| formula | symmetry | functional | net magnetisation (Sm-4f moments not included) [μB per formula unit] |
|---|---|---|---|
| Ce2SmY3N6 | C2/m | r2SCAN | 0.00 |
| orthorhombic SmYbS3 | Cmcm, #63 | r2SCAN | 0.00 |